First-principles data

- adsorbed NH₂ on θ-phase TaN(0001) with every next-layer N site taken by NH, coverage 1.12 per nm², reacted: NH3 (with H from the surface, unbound): vdW-DF2 (remark: not checked against measurements; an idealized termination; other products may be lower) reactive adsorption energy relative to the gas-phase molecule (negative = exothermic) -1.82 eV